Simulation summary

1. Co$_5$MnHf$_2$B$_2$ (P4/mbm, #127): r2SCAN computed E$_g$ 0.00 eV
2. Ga$_5$Bi$_3$O$_{12}$ (Ia$\bar{3}$d, #230): G0W0 with spin-orbit coupling computed E$_g$ 4.21 eV
3. Ga$_8$FeSi$_7$O$_{28}$ (P1, #1): PBE0 computed E$_g$ 3.32 eV
4. Na$_3$AsSe$_3$ (P2$_1$3, #198): HSE06 computed E$_g$ 2.85 eV
5. V$_{15}$NbSr$_{24}$O$_{64}$ (R3m, #160): r2SCAN computed E$_g$ 4.09 eV
6. MnMgF$_5$ (P$\bar{1}$, #2): HSE06 computed E$_g$ 3.72 eV
7. scheelite erbium orthovanadate: r2SCAN (remark: 4f levels left out) computed E$_g$ 3.04 eV
8. CoY$_2$BaO$_5$ (Pnma, #62): HSE06 computed E$_g$ 3.91 eV